Crystal & Space group & System & Method & Remark & Result \\
\hline
rhombohedral Al3InN3As & R3m & +1.5% biaxial strain in the (0001) plane & PBEsol & - & lowest zone-center optical phonon frequency (negative if imaginary) 72.01 1/cm \\
triclinic WMoO6 & P-1 & - & PBEsol & - & low-frequency dielectric constant 29.5 \\
trigonal V3TiC2P2 & P3m1 & - & optPBE-vdW & - & D(E) averaged from about 0.2 eV below to about 0.2 eV above EF 0.391 states/eV per atom \\
stannite SnMnCu2S4 & I-42m & +1% biaxial strain in the (110) plane & r2SCAN & - & atomic volume 20.6 A^3/atom \\
orthorhombic Cu4TiAgPt4 & Pmmm & at 20 GPa & EAM (force field) & without LO-TO splitting & highest-frequency Γ mode without LO–TO splitting 301 1/cm \\
V5Co & P2/m & - & MACE-MPA-0 (machine-learned potential) & - & atomic volume 12.9 A^3/atom \\
monoclinic Tl5Br3I2 & C2/m & - & PBEsol & - & GH 5.95 GPa; modulus of elasticity (Hill average) 16.00 GPa; isotropic Poisson ratio (VRH) 0.344; aggregate compressional wave velocity VP 1.932 km s⁻¹; isotropic aggregate VS 0.943 km s⁻¹; Debye temperature from elastic constants 94.14 K \\
tetragonal NiRuW2 & P4/mmm & - & PBEsol & - & D(E) averaged from about 0.2 eV below to about 0.2 eV above EF 0.558 states/eV per atom; average vF 5.095 10⁵ m/s; GH 137.0 GPa; modulus of elasticity (Hill average) 358.1 GPa; second-order elastic constant C11 406.7 GPa; second-order elastic constant C12 303.5 GPa \\